Computed values

Formula; System; Theory; Remark; Bader effective charge of the Al being attacked [e]; Leaving O Bader charge [e]; QTAIM charge of the molecule's O atom [e]; QTAIM charge of the transferred H atom [e]
Zr2Al2O7 (amorphous); reaction Al-O + H2O → Al-OH + H-O of one molecule with one Al-O bond, at one 1.81 Å bond picked for a low transition state, with the attacked Al bonded to 5 O, and the leaving O to 1 Al and 2 Zr at angles of 101° and 125° to the bond, at the transition state; r2SCAN+rVV10; "a learned potential made the glass; other bonds change too; the attacked bond doesn't fully break"; 2.52; -1.41; -1.42; 0.65
Al2SiO5 (amorphous); reaction Al-O + H2O → Al-OH + H-O of one molecule with one Al-O bond, transition-state structure, one representative bond of initial length 1.8 Å between the attacked Al (bound to 4 O) and the departing O (bound to 3 Al, at 123° and 127° to the bond); r2SCAN+rVV10; "a learned potential made the glass; other bonds change too; the attacked bond doesn't fully break"; 2.52; -1.59; -1.43; 0.65